Computed values

Q: What does TASK give for a Ga dangling bond (backed by two As and one O) with Si in place of the Ga near the interface of Al2O3 on cation-terminated In0.5Ga0.5As(001) (depth 0.4 Å in In0.5Ga0.5As from interface 1, upper cation-terminated In0.5Ga0.5As(001)/Al2O3 interface) (remark: one site in one model; the defect moves or rebonds away from this site; the same calculation in HSE06 missed its lab check)?
A: The defect transition level (+2/+1) above EV of In0.5Ga0.5As is 0.02 eV and the defect transition level (+1/0) above EV of In0.5Ga0.5As is 0.32 eV.